DFT results

## wurtzite GaN (space group P6_3mc), substitutional Sb impurity at the Ga site, charge +1, spin 1/2, about C3v symmetry, nucleus: Ga with 4 N at 1.92 to 1.97 Å, 3.88 Å from the atom with the most spin, mean of 6 alike
r²SCAN on HSE06 geometries results
remark: the isotropic part lacks core polarization; in a test radical the isotropic part was over 25% off the all-electron value
isotropic ⁶⁹Ga hyperfine coupling a: -2.65 MHz
axial ⁶⁹Ga hyperfine coupling b (A∥ = a + 2b): 0.42 MHz